Simulation summary

According to r²SCAN, a Sn-on-In substitution complexed with a Mg-on-In substitution in zinc-blende InP (most stable geometry for each charge state) has a lowest principal value of the force dipole tensor at defect charge q = 0 (positive when it dilates the crystal) of -1.2 eV, a P2 (q = 0), elastic dipole tensor eigenvalue with P1 ≤ P2 ≤ P3 (positive for expansion) of -1.1 eV and a highest principal component of the elastic dipole tensor, P_max (charge state 0, positive for expansion of the host) of -0.9 eV.